{"formula": "Zr2VN3", "sg": "P-3m1, #164", "xc": "rev-vdW-DF2", "remark": "doubtful", "N(E) within ~0.4 eV of E_F [states/eV per atom]": 0.537}
{"formula": "HfTiCO", "sg": "R3m, #160", "case": "neutral vacant Hf site (VHf), supercell of 28 atoms", "xc": "rSCAN", "N(E) within ~0.4 eV of E_F [states/eV per atom]": 0.317}
{"formula": "Pt2SSe2Te", "sg": "P3m1, #156", "case": "As at the S position (AsS), on 1 of 4 sublattice sites", "xc": "r2SCAN+rVV10", "N(E) within ~0.4 eV of E_F [states/eV per atom]": 0.237}
{"formula": "Pt2SiGe", "sg": "Pmc2_1, #26", "xc": "PBE", "N(E) within ~0.4 eV of E_F [states/eV per atom]": 0.249}
{"formula": "W4MoN5", "sg": "P-6m2", "case": "B substituting for N (site 1 of 3), 1 in 20", "xc": "PBEsol", "N(E) within ~0.4 eV of E_F [states/eV per atom]": 0.493}
{"formula": "HfTaNbC3", "sg": "I4mm, #107", "case": "neutral interstitial C (C_i), supercell of 30 atoms", "xc": "r2SCAN", "N(E) within ~0.4 eV of E_F [states/eV per atom]": 0.267}
{"formula": "Ni4GeSi3", "sg": "Pm, #6", "case": "As at the Ge position (AsGe), on 1 of 4 sublattice sites", "xc": "r2SCAN", "N(E) within ~0.4 eV of E_F [states/eV per atom]": 0.268}
{"formula": "Hf4ZrNbN6", "sg": "P3m1", "case": "Pb substituting for Hf (site 1 of 4), 25% Pb", "xc": "PBEsol", "N(E) within ~0.4 eV of E_F [states/eV per atom]": 0.290}
{"formula": "FePtPdNi", "sg": "Pmmm, #47", "case": "Al at the Pt position (AlPt), Al doping level: 25%", "xc": "PBEsol", "N(E) within ~0.4 eV of E_F [states/eV per atom]": 0.961, "spin polarization near the Fermi level [%]": -60.21, "total spin magnetic moment of the cell [Bohr magnetons]": 16.55, "maximum local spin moment [Bohr magnetons]": 2.989}
{"formula": "B2 ZnAu", "sg": "Pm-3m", "xc": "PBEsol", "N(E) within ~0.4 eV of E_F [states/eV per atom]": 0.230}
{"formula": "L12 PdPt3", "xc": "r2SCAN", "remark": "doubtful", "N(E) within ~0.4 eV of E_F [states/eV per atom]": 1.440}
{"formula": "Al2B4N3P3", "sg": "Cm, #8", "xc": "PBEsol", "N(E) within ~0.4 eV of E_F [states/eV per atom]": 0.093}
{"formula": "MgCu2-type ZrV2", "xc": "LDA", "N(E) within ~0.4 eV of E_F [states/eV per atom]": 1.897}
{"formula": "NbWMo2S8", "sg": "Pmm2, #25", "xc": "rev-vdW-DF2", "N(E) within ~0.4 eV of E_F [states/eV per atom]": 0.302}
{"formula": "Ti5Si3C", "sg": "P63/mcm", "case": "neutral C-on-Si antisite, 36-atom cell", "xc": "PBE", "N(E) within ~0.4 eV of E_F [states/eV per atom]": 0.554}
{"formula": "ScZr2CN2", "sg": "P3m1, #156", "case": "neutral vacant Zr site (VZr) (next to 3 C and 3 N), supercell of 24 atoms", "xc": "LDA", "N(E) within ~0.4 eV of E_F [states/eV per atom]": 0.250}
{"formula": "WTaO4", "sg": "P-42_1m, #113", "xc": "r2SCAN", "N(E) within ~0.4 eV of E_F [states/eV per atom]": 0.337}
{"formula": "MoAl5", "sg": "R-3c", "case": "Ga substituting for Al (next to 9 Al and 3 Mo), 10% Ga", "xc": "PBE", "N(E) within ~0.4 eV of E_F [states/eV per atom]": 0.259}
{"formula": "Sc2VN3", "sg": "P-3m1, #164", "case": "Hf at the vanadium position (Hf_V), on 1 of 4 sublattice sites", "xc": "LDA", "N(E) within ~0.4 eV of E_F [states/eV per atom]": 0.335}
{"formula": "VTaC2", "sg": "P4/mmm, #123", "case": "Ti at the Ta position (Ti_Ta), on 1 of 8 sublattice sites", "xc": "r2SCAN", "N(E) within ~0.4 eV of E_F [states/eV per atom]": 0.457}
{"formula": "RuWN2", "sg": "P3m1, #156", "xc": "PBE", "N(E) within ~0.4 eV of E_F [states/eV per atom]": 0.606}
{"formula": "HfTaC2", "sg": "P4/mmm, #123", "case": "neutral Hf on the Ta site (HfTa), supercell of 32 atoms", "xc": "AM05", "N(E) within ~0.4 eV of E_F [states/eV per atom]": 0.229}
{"formula": "TaSiC2", "sg": "P6_3mc, #186", "case": "N at the C position (NC) (next to 3 Si and 1 Ta), on 1 of 16 sublattice sites", "xc": "RPBE", "N(E) within ~0.4 eV of E_F [states/eV per atom]": 0.391}
{"formula": "Ru2FeSn", "sg": "Fm-3m, #225", "case": "neutral Fe on the Ru site (FeRu), supercell of 32 atoms", "xc": "r2SCAN+rVV10", "N(E) within ~0.4 eV of E_F [states/eV per atom]": 0.468, "spin polarization near the Fermi level [%]": 11.98, "total spin magnetic moment of the cell [Bohr magnetons]": 36.41, "maximum local spin moment [Bohr magnetons]": 3.292}
{"formula": "RuSn2", "sg": "I4/mcm, #140", "case": "As at the Sn position (AsSn), As doping level: 25%", "xc": "PBEsol", "N(E) within ~0.4 eV of E_F [states/eV per atom]": 0.538}
{"formula": "TiMoN2", "sg": "P3m1, #156", "case": "vanadium at the Mo position (site 2 of 2), on 1 of 8 sublattice sites", "xc": "LAK", "N(E) within ~0.4 eV of E_F [states/eV per atom]": 0.505}
{"formula": "CuZnSe2", "sg": "R3m, #160", "xc": "SCAN", "N(E) within ~0.4 eV of E_F [states/eV per atom]": 0.510}
{"formula": "face-centered cubic gold", "case": "substitutional In impurity (InAu), In doping level: 6.25%", "xc": "LDA", "remark": "doubtful: the k-mesh, or the interpolation on it, may be too coarse", "N(E) within ~0.4 eV of E_F [states/eV per atom]": 0.304}
{"formula": "Si3C", "sg": "P-4m2, #115", "case": "Sb at the Si position (SbSi) (next to 4 Si), Sb doping level: 16.7%", "xc": "PBEsol", "N(E) within ~0.4 eV of E_F [states/eV per atom]": 0.239}
{"formula": "WMo3C4", "sg": "P6_3/mmc, #194", "case": "S at the C position (SC) (next to 6 Mo), on 1 of 16 sublattice sites", "xc": "r2SCAN", "N(E) within ~0.4 eV of E_F [states/eV per atom]": 0.311}
{"formula": "Co2NiSi6", "sg": "P-3m1, #164", "case": "Ge at the Si position (GeSi) (next to 4 Co), on 1 of 24 sublattice sites", "xc": "r2SCAN", "N(E) within ~0.4 eV of E_F [states/eV per atom]": 0.236}
{"formula": "Ge3Si2C", "sg": "P3m1, #156", "case": "neutral C on the Si site (CSi) (site 1 of 2), supercell of 24 atoms", "xc": "GFN1-xTB (tight binding)", "N(E) within ~0.4 eV of E_F [states/eV per atom]": 0.146}